DFT results

Al2PAs (#156), (0001)-plane biaxial strain: +3.6% by PBEsol on HSE06 bands with spin–orbit coupling => electron mobility at 300 K (mean over directions) 797.3 cm²/(V s), electron mobility at 300 K (in the strained plane, on average) 1066 cm²/(V s), electron mobility at 300 K (normal to the strained plane) 259.1 cm²/(V s), hole mobility at 300 K (mean over directions) 233.7 cm²/(V s), hole mobility at 300 K (in the strained plane, on average) 130.7 cm²/(V s), hole mobility at 300 K (normal to the strained plane) 439.6 cm²/(V s)